Simulation summary

monoclinic AsP2 [C2/m] was studied in PET-OMat-S (machine-learned potential) (remark: doubtful: it includes the strain energy of another functional's geometry), where its energy relative to the P21/m structure equals -32.66 meV/atom. tetragonal WNb [I41/amd] (-2% (110) biaxial strain) was studied in SevenNet-l3i5 (machine-learned potential), where its volume equals 17 Å³/atom.